Computed values

At the r2SCAN+rVV10 level, an inhibitor layer of aniline (bound by aniline → C6H6N* + H*) on bare CoSi2(111), ending in a Si-Co-Si trilayer (1.10 nm² cell, 0.9 molecules per nm²) shows an electronic work function (eWF) of 4.44 eV.

At the r2SCAN+rVV10 level, an inhibitor layer of 2,2,6,6-tetramethyl-3,5-heptanedione (enol) (bound by Hthd → C11H19O2* + ½ H2) on clean TiN(100) (1.78 nm² periodic slab, molecular surface concentration 0.6 nm⁻²) shows an electronic work function (eWF) of 2.74 eV.

At the r2SCAN+rVV10 level, a full inhibitor layer of pyridine (bound by pyridine → pyridine*) on Ru(0001) surface covered by disordered RuO2 with 3.8 OH/nm² (Ru native-oxide model) (1.57 nm² periodic slab, molecular surface concentration 1.9 nm⁻²) (remark: one more molecule would fit; one patch of a glass that a learned potential made) shows an electronic work function (eWF) of 3.25 eV.

According to r2SCAN+rVV10, a full inhibitor layer of aniline (bound by aniline → C6H6N* + ½ H2) on bare cubic TaN(100), distorted (1.54 nm² cell, 3.9 molecules per nm²) (remark: its electronic state is in doubt) has an electronic work function (eWF) of 2.52 eV.

At the r2SCAN+rVV10 level, an inhibitor layer of butanethiol (bound by BuSH → C4H9S* + ½ H2) on Ta(110) (clean surface) (1.23 nm² periodic slab, molecular surface concentration 0.8 nm⁻²) shows an electronic work function (eWF) of 4.16 eV.

According to r2SCAN+rVV10, an inhibitor layer of butanethiol (bound by BuSH → C4H9S* + ½ H2) on clean NiAl(110) (0.92 nm² periodic slab, molecular surface concentration 1.1 nm⁻²) has an electronic work function (eWF) of 3.85 eV.

According to r2SCAN+rVV10, an inhibitor layer of butanethiol (bound by BuSH → C4H9S* + ½ H2) on Cu(100) (clean surface) (1.01 nm² periodic slab, molecular surface concentration 1.0 nm⁻²) has an electronic work function (eWF) of 3.81 eV.

At the r2SCAN+rVV10 level, an inhibitor layer of aniline (bound by aniline → C6H6N* + ½ H2) on Mo(110), with half a layer of O in threefold hollows (2×1) (1.82 nm² cell, 0.6 molecules per nm²) shows an electronic work function (eWF) of 4.58 eV.